| Compound | Case | Functional | Remark | Bond length averaged over the stretching bonds [Å] | Longitudinal Cartesian force constant between the bonded atoms [eV/Å²] | Participation of the named motion in the band [%] |
|---|---|---|---|---|---|---|
| Si(001)-2×1 with all other surface sites capped by H | band of the antisymmetric Ge-H stretch of GeH3 bonded to Ge (mixed with the antisymmetric Ge-H stretch of GeH3 bonded to Si; 2 modes per cell) at the reacting site after the step Ge2H6(g) → GeH3* + GeH3* (at neighbouring atoms of two dimers in one row (bare Si and bare Ge)), lateral cell size 2.4 nm² | r2SCAN+rVV10 | the product may have lower forms | 1.529 | 15.8 | 71 |
| hydroxylated α-cristobalite SiO₂(101) (single silanols, 4.9 OH/nm²) | band of the Si-O stretch of OH bonded to Si (mixed with the bend of OH bonded to Si; motion of the slab's own bonds; 3 modes per cell) at the reacting site before the step Hf-O-H* + HfCl4 → Hf-O-HfCl3* + HCl (earlier: HfCl4 binds at O-H and loses Cl as HCl, then H2O replaces the grafted group's Cl with OH, releasing HCl (three times)), lateral cell size 1.6 nm² | r2SCAN+rVV10 | - | 1.619 | 27.6 | 59 |